r2SCAN run on MgInAl (I4mm, tetragonal), neutral magnesium on the aluminum site, 27-atom simulation cell finished: average DOS within approximately ±0.4 eV of the Fermi level = 0.413 states/eV per atom